Simulation summary

[rev-vdW-DF2] Ni single atom on pristine 1H-phase NbS2 monolayer, free-standing, transition state for permeation through the layer: sheet deformation energy = 3.49 eV
[r²SCAN+rVV10] single Pt atom on freestanding 1H-MoSe2 monolayer with one Se vacancy in the top Se layer, transition state for permeation through the layer: sheet deformation energy = 4.79 eV
[r²SCAN+rVV10] single Na atom on freestanding 1H-WS2 monolayer with one S vacancy in the top S layer, transition state for permeation through the layer: sheet deformation energy = 7.00 eV
[r²SCAN+rVV10] Zn adatom on free-standing 1H-WS2 monolayer with a WS_3 vacancy cut from the upper face, one W removed with three of its S neighbours, transition state for permeation through the layer: sheet deformation energy = 1.19 eV
[r²SCAN+rVV10] one V atom on free-standing pristine monolayer 1H-WS2, at the transition state for passing through: sheet deformation energy = 6.02 eV
[r²SCAN+rVV10] one Cd atom on free-standing monolayer h-BN with a single B vacancy, at the transition state for passing through: sheet deformation energy = 1.41 eV
[rev-vdW-DF2] Cu single atom on pristine 1H-phase NbS2 monolayer, free-standing, transition state for permeation through the layer: sheet deformation energy = 3.63 eV
[r²SCAN+rVV10] one Na atom on free-standing monolayer h-BN with a 21.8° tilt boundary of pentagons and heptagons, with N-N bonds, at the transition state for passing through: sheet deformation energy = 5.97 eV
[rev-vdW-DF2] single Nb atom on freestanding 1H-NbS2 monolayer with one S vacancy in the top S layer, transition state for permeation through the layer: sheet deformation energy = 4.22 eV
[r²SCAN+rVV10] Ru adatom on freestanding h-BN monolayer with a one-ring, six-atom pore, 6 rim atoms each bonded to one H, transition state for permeation through the layer: sheet deformation energy = 4.54 eV
[r²SCAN+rVV10] single Cu atom on Se-deficient freestanding monolayer GaSe, one Se atom removed from the top surface, transition state for permeation through the layer: sheet deformation energy = 1.54 eV
[r²SCAN+rVV10] isolated scandium atom on a free-standing hexagonal BN monolayer with a divacancy, transition state for permeation through the layer: sheet deformation energy = 1.08 eV
[r²SCAN+rVV10] single Ag atom on freestanding monolayer 1H-MoS2 with a V_Mo defect, transition state for permeation through the layer: sheet deformation energy = 0.37 eV
[r²SCAN+rVV10] one tin atom on an unsupported 1T-phase SnS2 monolayer with one sulfur vacancy on the upper side, transition state for permeation through the layer: sheet deformation energy = 3.57 eV
[r²SCAN+rVV10] Al single atom on pristine 2D hexagonal bilayer SiO2, free-standing, transition state for permeation through the layer: sheet deformation energy = 0.18 eV
[r²SCAN+rVV10] single Sn atom on bicrystalline freestanding monolayer h-BN, 21.8° tilt boundary, 5-7 ring structure with N-N bonds, transition state for permeation through the layer: sheet deformation energy = 10.04 eV